tetragonal Sc₄CoAs (space group P4/nbm, no. 125) by r2SCAN meta-GGA -> V/N 20.0 Å³/atom